Calculated properties

MgAg6Al2 in P42/mnm
functional: r²SCAN
imaginary dielectric function ε<sub>2</sub> (interband only) at 3 eV: 9.1
imaginary dielectric function ε<sub>2</sub> (interband only) at 5 eV: 3.2

SbTeSe4 in P2/m
functional: r2SCAN+rVV10
imaginary dielectric function ε<sub>2</sub> (interband only) at 3 eV: 26
imaginary dielectric function ε<sub>2</sub> (interband only) at 5 eV: 7.7

Ga<sub>3</sub>Cu<sub>2</sub>Ca in P6/mmm
functional: r²SCAN
imaginary dielectric function ε<sub>2</sub> (interband only) at 3 eV: 13
imaginary dielectric function ε<sub>2</sub> (interband only) at 5 eV: 8.7

MoTa<sub>2</sub> in Cmcm
functional: r²SCAN
imaginary dielectric function ε<sub>2</sub> (interband only) at 0.5 eV: 93
imaginary dielectric function ε<sub>2</sub> (interband only) at 0.75 eV: 45
imaginary dielectric function ε<sub>2</sub> (interband only) at 1 eV: 35
imaginary dielectric function ε<sub>2</sub> (interband only) at 1.25 eV: 23
imaginary dielectric function ε<sub>2</sub> (interband only) at 1.5 eV: 23
imaginary dielectric function ε<sub>2</sub> (interband only) at 2 eV: 21

MnMoV<sub>4</sub> in P4/mmm
functional: r²SCAN
imaginary dielectric function ε<sub>2</sub> (interband only) at 3 eV: 24
imaginary dielectric function ε<sub>2</sub> (interband only) at 5 eV: 11

BaSi<sub>2</sub> in P6/mmm
functional: r²SCAN
imaginary dielectric function ε<sub>2</sub> (interband only) at 0.5 eV: 25
imaginary dielectric function ε<sub>2</sub> (interband only) at 0.75 eV: 35
imaginary dielectric function ε<sub>2</sub> (interband only) at 1 eV: 35
imaginary dielectric function ε<sub>2</sub> (interband only) at 1.25 eV: 12
imaginary dielectric function ε<sub>2</sub> (interband only) at 1.5 eV: 8.0
imaginary dielectric function ε<sub>2</sub> (interband only) at 2 eV: 4.2

Sn<sub>2</sub>In<sub>3</sub>PtBa<sub>3</sub> in P-62m
functional: r²SCAN
imaginary dielectric function ε<sub>2</sub> (interband only) at 0.5 eV: 21
imaginary dielectric function ε<sub>2</sub> (interband only) at 0.75 eV: 34
imaginary dielectric function ε<sub>2</sub> (interband only) at 1 eV: 32
imaginary dielectric function ε<sub>2</sub> (interband only) at 1.25 eV: 29
imaginary dielectric function ε<sub>2</sub> (interband only) at 1.5 eV: 28
imaginary dielectric function ε<sub>2</sub> (interband only) at 2 eV: 18

RuZrY<sub>2</sub> in Imm2
functional: r²SCAN
imaginary dielectric function ε<sub>2</sub> (interband only) at 3 eV: 14
imaginary dielectric function ε<sub>2</sub> (interband only) at 5 eV: 8.5

Rh<sub>2</sub>GeSi in P2<sub>1</sub>/m
functional: r²SCAN
imaginary dielectric function ε<sub>2</sub> (interband only) at 3 eV: 17
imaginary dielectric function ε<sub>2</sub> (interband only) at 5 eV: 12

IrTa<sub>2</sub>Si<sub>2</sub> in C2/m
functional: r²SCAN
imaginary dielectric function ε<sub>2</sub> (interband only) at 3 eV: 18
imaginary dielectric function ε<sub>2</sub> (interband only) at 5 eV: 11

In<sub>4</sub>IrCa in Pmma
functional: r²SCAN
imaginary dielectric function ε<sub>2</sub> (interband only) at 0.5 eV: 27
imaginary dielectric function ε<sub>2</sub> (interband only) at 0.75 eV: 15
imaginary dielectric function ε<sub>2</sub> (interband only) at 1 eV: 15
imaginary dielectric function ε<sub>2</sub> (interband only) at 1.25 eV: 20
imaginary dielectric function ε<sub>2</sub> (interband only) at 1.5 eV: 30
imaginary dielectric function ε<sub>2</sub> (interband only) at 2 eV: 34

ZrNbMn in I4mm
functional: r²SCAN
imaginary dielectric function ε<sub>2</sub> (interband only) at 0.5 eV: 56
imaginary dielectric function ε<sub>2</sub> (interband only) at 0.75 eV: 59
imaginary dielectric function ε<sub>2</sub> (interband only) at 1 eV: 62
imaginary dielectric function ε<sub>2</sub> (interband only) at 1.25 eV: 49
imaginary dielectric function ε<sub>2</sub> (interband only) at 1.5 eV: 39
imaginary dielectric function ε<sub>2</sub> (interband only) at 2 eV: 25